CaAu₂O₄ (#88), Se incorporated on the O sublattice (Se_O), substituted fraction x = 1/16; DD-RSH-CAM; calculated largest eigenvalue gap in the neighborhood of the Fermi level 3.367 eV; calculated E_gap (HOMO-LUMO) 3.367 eV
Pb₂Sn₂SeTe₃ (#166), (101̄0) facet, film thickness 5.1 Å; HSE06 hybrid DFT; calculated electronic band gap 0.73 eV
SrCl₄ (#2), (1 0 0) facet, film thickness 5.1 Å; TASK; conduction band minimum below the vacuum level 4.85 eV
NiSbAs (Pmn21); HSE06 hybrid DFT; D(E) averaged from about 0.4 eV below to about 0.4 eV above E_F 0.315 states/eV per atom
La₆Al₇ (#166), Y incorporated on the La sublattice (Y_La) (16-fold site), substituted fraction x = 1/12; DFT (PBEsol); D(E) averaged from about 0.4 eV below to about 0.4 eV above E_F 0.731 states/eV per atom
HfZrBi (#62); r2SCAN meta-GGA; cell volume per atom 23.5 Å^3/atom
Ca₃PBrCl₂ (#123); LAK; cell volume per atom 27.4 Å^3/atom
Mo₅S₇SeTe₂, I incorporated on the Te sublattice (I_Te) (site 2 of 2) in a sheet, doped with 16.7% iodine; r2SCAN meta-GGA (remark: doubtful); conduction band minimum below the vacuum level 4.32 eV
MgCdZn2Te4 (P3m1), (11-20) surface, 11.0 Å film; r2SCAN meta-GGA; surface energy 0.25 J m⁻²
Nb₂PdS₄ (#2); GFN1-xTB (tight binding); D(E) averaged from about 0.4 eV below to about 0.4 eV above E_F 0.805 states/eV per atom
Ga₆Al₂P₇Sb (#1), neutral Ga on the P site (Ga_P) (site 7 of 7), supercell size: 32 atoms, reference: pure elements; DFT-LDA (remark: doubtful: it includes the strain energy of another functional's geometry); ΔE_f 2.25 eV
Nb₅IrRh₄ (#123), (1 1 0) facet, film thickness 4.0 Å; GAM; WF 4.02 eV
Al8PAs3Sb4 (R3m), Sn substituting for Sb (site 1 of 4), 8.33% Sn; r2SCAN meta-GGA (remark: doubtful); net magnetic moment of the simulation cell (spin only) 0.293 μB; maximum atom-resolved spin moment 0.041 μB
ZnMoN₂ (#186); PET-OMat-S (machine-learned potential); formation energy per atom -0.35 eV per atom
3R beta-CuCNS (R3m), Ni substituting for Cu, 1 in 8; DFT (PBEsol) (remark: doubtful: the moment doesn't fit the electron count, so bands are partly filled on this k-mesh); net magnetic moment of the simulation cell (spin only) 0.776 μB; maximum atom-resolved spin moment 0.442 μB
Mg4RhNi (I422); DFT (PBEsol); D(E) averaged from about 0.4 eV below to about 0.4 eV above E_F 0.478 states/eV per atom
AlOCl, neutral Cl vacancy in a sheet, 24-atom cell; HISS (remark: doubtful); calculated largest eigenvalue gap in the neighborhood of the Fermi level 2.804 eV
NbVO₅ (#62), Mg incorporated on the vanadium sublattice (Mg_V), substituted fraction x = 1/4; DFT-LDA; net magnetic moment of the simulation cell (spin only) 3.001 μB; maximum atom-resolved spin moment 0.765 μB
Ti₄BiN₂S (#187), neutral missing Ti atom (v_Ti) (site 2 of 2), supercell size: 32 atoms; DFT (PBEsol); D(E) averaged from about 0.4 eV below to about 0.4 eV above E_F 0.535 states/eV per atom
SrCoO6At (P312); OFR2; calculated electronic band gap 0.92 eV
Rh₃Cu (#166), (112̄0) facet, film thickness 4.0 Å; HSE06 hybrid DFT; calculated electronic band gap 0.00 eV
3R-AgInO₂, Ca incorporated on the In sublattice (Ca_In), substituted fraction x = 1/7; TM (remark: doubtful); net magnetic moment of the simulation cell (spin only) 0.000 μB; maximum atom-resolved spin moment 0.000 μB
BaCdBiF (#129), (1 0 0) facet, film thickness 4.6 Å; HISS+SOC; IP 3.51 eV
PdNi₂Zn₃, (110) surface slab, with a thickness of about 8 Å; DFT-LDA (remark: doubtful); D(E) averaged from about 0.2 eV below to about 0.2 eV above E_F 0.584 states/eV per atom